First-principles data

r2SCAN molecular dynamics run on initially bare Ru(0001), then modified (added H: 5.3 per nm²), recoil ejection of H from the surface, kick along the outward normal to the H atom, which has 3 H-Ru bonds to the surface and is outermost, 0.76 nm² cell at 0 K, one trajectory after a recoil of 3.034 eV finished: maximum restoring force F_max on H = 2.07 eV/Å, upward displacement of the H atom at maximum force = 0.89 angstrom, ejection angle from the surface normal as the H clears the surface = 14 degrees, lateral KE of the ejected H as it comes clear = 0.01 eV, substrate kinetic energy as the hydrogen atom escapes from the surface = 0.01 eV, largest displacement of any substrate atom when the hydrogen atom breaks free of the surface = 0.03 angstrom